Computed values

| Crystal | Theory | Result |
|---|---|---|
| CuAl2(101)/RbAu(110) stack | r2SCAN+rVV10 | smallest cross-interface atomic separation 2.52 angstrom; interface dipole (ID) 2.22 eV |
| BaSrTi2O6(110) [perovskite (100)]/Ge(100) interface | r2SCAN+rVV10 with HSE06 band edges | valence band offset (BaSrTi2O6 relative to Ge) -3.11 eV; conduction band offset (BaSrTi2O6 relative to Ge) -0.477 eV |